Calculations on tetragonal In<sub>2</sub>PSb [I-42d, #122] with DFT-r2SCAN yield an average volume per atom of 30 Å^3/atom. With PET-OMat-S (machine-learned potential), we obtain for MnCoTe [F-43m] (-1.5% uniaxial strain along [111]) an average volume per atom of 17 Å^3/atom. With DFT (LDA), we obtain for Al2SiSe [I-42d] an average volume per atom of 23 Å^3/atom. Calculations on InAlB2P4 [Pmm2] (at 5 GPa) with DFT-PBEsol yield an average volume per atom of 16 Å^3/atom.